Calculated properties

Crystal & Space group & Functional & Remark & Formation energy [eV/atom] \\
\hline
ZnCdHg2Te4 & Cm & PET-OMAD-S (machine-learned potential) & - & -0.25 \\
MgSc₄Al₅ & P4/mmm & SOGGA & doubtful: it includes the strain energy of another functional's geometry & -0.35 \\
Zr₃TiO₈ & Cmmm & DFT-PBEsol & - & -3.34 \\
Sr₂Mn₂SnO₈ & C2/m & DFT-PBEsol & - & -2.19 \\
TiVN & P3m1 & DFT-PBEsol & - & -1.25 \\
WMo8 & I4/mmm & PET-OMat-S (machine-learned potential) & - & 0.00 \\
SiSb₂Te₄ & R-3m & r2SCAN+rVV10 & - & -0.02 \\
IrAu₂Zn₆ & C2/m & DFT-PBEsol & - & -0.22 \\
Ga₄S₃Te₃ & Cm & rVV10 & - & -0.37 \\
ZnCd5Se3Te3 & Pm & DFT-PBEsol & - & -0.45 \\
Nb3Rh & Fm-3m & hybrid DFT (HSE06) & doubtful: it includes the strain energy of another functional's geometry & -0.29 \\
Mo2NbVSe8 & Pmm2 & r2SCAN+D3(BJ) & - & -0.80 \\
ThTlAuS₃ & Cmcm & PET-OMat-S (machine-learned potential) & - & -1.13 \\
Hf₅Pd₃ & P4/mmm & DFT (r2SCAN) & - & -0.53 \\
TaNbSn₂S₄Se₄ & P-1 & r2SCAN+D3(BJ) & - & -0.76 \\
Sn₂Se₃Te & Cc & rev-vdW-DF2 & - & -0.26 \\